C4H6Cl10Ge4 (P-1), [010] axis strained uniaxially by +0.5% by r²SCAN+D3(BJ)-ATM -> energy relative to the unstrained cell 0.007 meV/atom, uniaxial stress, positive in tension 0.015 GPa
Y4N2STe2 (C2/m), [001] axis strained uniaxially by +0.8% by PBEsol -> energy relative to the unstrained cell 0.122 meV/atom, uniaxial stress, positive in tension 0.276 GPa
Ti2P2O9 (P21/c), [010] axis strained uniaxially by +0.8% by MACE-MPA-0 (machine-learned potential) -> energy relative to the unstrained cell 0.219 meV/atom, uniaxial stress, positive in tension 0.533 GPa
TiCo4Pt (F-43m), under biaxial strain of -1.5% in the (111) plane, other dimensions fixed by LDA -> energy relative to the unstrained cell 9.350 meV/atom, mean in-plane stress, positive in tension -9.252 GPa
Co4PtNi4 (I4/mmm), [100] axis strained uniaxially by -1.2% by EAM (force field) -> energy relative to the unstrained cell 1.001 meV/atom, uniaxial stress, positive in tension -2.436 GPa
Cd3Zn5S6Te2 (P3m1), -0.8% biaxial strain in the (0001) plane by Stillinger-Weber (force field) -> energy relative to the unstrained cell 1.750 meV/atom, mean in-plane stress, positive in tension -1.497 GPa
Au3Cu2 (P-3m1), +3.6% uniaxial strain along [11-20], other dimensions held by MACE-MPA-0 (machine-learned potential) -> energy relative to the unstrained cell 8.277 meV/atom, uniaxial stress, positive in tension 4.132 GPa
Y3ScO6 (R-3), +1.5% biaxial strain in the (10-10) plane by PBEsol -> energy relative to the unstrained cell 4.843 meV/atom, mean in-plane stress, positive in tension 3.851 GPa
MgAg2ZrSe4 (I-4), under biaxial strain of +3.6% in the (001) plane, other dimensions fixed by CHGNet 0.3.0+D3(BJ) (machine-learned potential) -> energy relative to the unstrained cell 18.71 meV/atom, mean in-plane stress, positive in tension 3.056 GPa
stannite Cu2ZnGeSe4, under biaxial strain of +2% in the (100) plane, other dimensions fixed by PBEsol -> energy relative to the unstrained cell 7.704 meV/atom, mean in-plane stress, positive in tension 2.760 GPa
ordered Hg0.75Zn0.25S0.5Se0.5 (P3m1), [1-100] axis strained uniaxially by -0.5% by Stillinger-Weber (force field) -> energy relative to the unstrained cell 0.133 meV/atom, uniaxial stress, positive in tension -0.331 GPa
Nb5Ru (Cmmm), [001]–[100] shear strain: +4.5% by SevenNet-l3i5 (machine-learned potential) -> energy relative to the unstrained cell 2.467 meV/atom, shear stress 1.021 GPa
HfTe5 (Cmcm), [100] axis strained uniaxially by -4.5% by PET-MAD-S 1.6+D3(BJ) (machine-learned potential) -> energy relative to the unstrained cell 13.88 meV/atom, uniaxial stress, positive in tension -3.087 GPa
W2Mo (Cmcm), under biaxial strain of +2.4% in the (001) plane, other dimensions fixed by r2SCAN (remark: doubtful) -> energy relative to the unstrained cell 37.22 meV/atom
MgSiO3 (Pbca), [010]–[001] shear strain: +1.5% by r2SCAN -> energy relative to the unstrained cell 0.597 meV/atom, shear stress 1.228 GPa
Ti2Rh4Ni2B (I4/mmm), [110] axis strained uniaxially by +1% by MACE-MPA-0 (machine-learned potential) -> energy relative to the unstrained cell 1.013 meV/atom, uniaxial stress, positive in tension 2.506 GPa